Formula	Space group	System	Functional	Remark	Result
amorphous InGaZnO_x (In/Ga/Zn molar ratio 2/1/3)	-	Zn atom (bonded to 5 O; 3.27 Å from the defect) at an O vacancy holding one H (charge -1; as H on metal; the missing O was bonded to 2 In and 1 Ga; nearest metals Ga at 2.0 Å, In at 2.4 Å, In at 2.4 Å, Zn at 3.1 Å and Ga at 3.1 Å)	HSE06 on r2SCAN geometries	such values missed their lab check; a learned potential made the glass; it may ionize in a larger cell; metals trap two of the electrons, and in HSE06 such forms are almost never as stable as charge +1; includes a lasting rearrangement of the glass	⁶⁷Zn quadrupole coupling C_Q (eQV_zz/h) 19.7 MHz
Si	Fd-3m	interstitial Pd at the Frank partial of interstitial type, Burgers vector 1/3⟨111⟩, line along ⟨110⟩, fault plane (111), core structure: 5/7 ring, with every atom fourfold, one defect per 15.4 Å of line	HSE06 on r2SCAN geometries	the same calculation in r2SCAN missed its lab check	binding energy to the dislocation in charge state 0 (positive = attractive) 1.02 eV
alpha-quartz SiO2	-	magnesium dopant on a silicon site complexed with an interstitial lithium atom, in its lowest form at each charge	DD-r2SCAN	not checked against measurements	(0/1-) acceptor level above the valence band 3.86 eV; linear pressure coefficient of ε(0/-1) − E_VBM 1 meV/GPa; pressure coefficient of the depth of the (0/-1) charge transition level below the conduction band edge 128 meV/GPa
atomic N adsorbed on zinc-blende ZnS(110), with one H2S for each top Zn, a third of them split into SH and H	-	coverage 0.82 per nm²	rev-vdW-DF2//r2SCAN+rVV10	not checked against measurements; the surface is metastable, as it has a lower form; at best metastable, as a reacted form is lower in r2SCAN+rVV10	adsorption energy, defined as E(adsorbate/surface) − E(surface) − E(free adsorbate) -2.45 eV; E(adsorbate/surface) − E(surface) − ½E(N2) 2.71 eV
decomposition of adsorbed CHCCHC to adsorbed CCHC and adsorbed CH on Ir(111) with 5.8 preadsorbed O atoms per nm²	-	1.03 nm² cell	rev-vdW-DF2	not checked against measurements	reaction energy with each species adsorbed separately 0.08 eV
amorphous In-Zn oxide (In:Zn = 1:5)	-	Zn atom (bonded to 4 O and 1 H; to 4 O without the defect; 2.12 Å from the defect) at an O vacancy with one H 2.7 Å away (charge -1; as H on metal; the missing O was bonded to 4 Zn; the metals nearest to the vacant site are Zn at 1.6 Å, Zn at 1.7 Å, Zn at 1.7 Å, Zn at 2.8 Å and Zn at 3.1 Å)	r²SCAN	such values missed their lab check; a learned potential made the glass; metals trap two of the electrons, and in HSE06 such forms are almost never as stable as charge +1	⁶⁷Zn quadrupole coupling C_Q (eQV_zz/h) 28.9 MHz; electric-field-gradient (EFG) asymmetry η 0.65
the reaction TiI4* → TiI3* + I* on Al-terminated γ-TiAl(110) precovered with 17.5 Al per nm²	-	1.37 nm² cell	RPBE//rev-vdW-DF2	it binds differently on the clean surface; DFT didn't follow the whole path; the clean surface's value is doubtful	transition-state destabilization relative to the clean surface, both energies referenced to the gas (positive = less stable) -0.61 eV
ZB GaAs	-	palladium dopant on a gallium site, charge -1, spin 1, about C3v symmetry, nucleus: Ga with 4 As at 2.41 to 2.47 Å, 3.95 Å from the atom with the most spin, mean of 3 alike	PBEsol on HSE06 geometries	the ground state is unsure; sensitive to the k-mesh; the isotropic part lacks core polarization	⁶⁹Ga isotropic hyperfine coupling 28.7 MHz; ⁶⁹Ga anisotropic hyperfine parameter b (A∥ = a + 2b) 1.97 MHz
4H-SiC	P63mc	Si on C's site next to interstitial O, 4H polytype, charge +1, spin 1/2, on the quasi-cubic site of C, about C1 symmetry, nucleus: O with 3 Si at 1.63 to 1.96 Å, part of the defect, 1.63 Å from the atom with the most spin	r2SCAN on HSE06 geometries	this charge is never the stable one; in a test radical the isotropic part was over 25% off the all-electron value	¹⁷O isotropic hyperfine coupling constant -81.0 MHz; ¹⁷O anisotropic hfi parameter (A∥ − a)/2 -12.1 MHz
bare Si0.5Ge0.5(100), with buckled dimers (p(2×2))	-	Cl atom (bonded to Zr, and to Si of the surface; one of 2 alike) of intact adsorbed ZrCl4, coverage 0.82 per nm²	r2SCAN ΔSCF on r2SCAN+rVV10 geometries	its lab check passed, but had no case like this; one random arrangement of the alloy	Cl 2p3/2 BE (vs. E_vac of the adsorbate-free surface, one-point calibration to experiment) 204.64 eV
Cr at the (21-31) twin boundary in hcp Ru	-	substituting on the most open Ru site, one solute atom per 0.93 nm²	r²SCAN	this method missed its lab check	solute binding energy relative to a substitutional site in bulk Ru, negative if bound -0.09 eV
monoclinic HfO2	P21/c	Nb on Hf's site next to interstitial N, charge +2	r²SCAN	-	Q_Hf (Bader, single atom at r = 3.1 Å from the defect centre) 2.65 e; mean Bader charge on 2 O atoms at 3.1 Å from the defect centre -1.27 e; Q_Hf (Bader, single atom at r = 3.3 Å from the defect centre) 2.65 e; Q_O (Bader, single atom at r = 3.5 Å from the defect centre) -1.35 e; Q_Hf (Bader, single atom at r = 3.5 Å from the defect centre) 2.65 e; Q_Hf (Bader, single atom at r = 3.6 Å from the defect centre) 2.67 e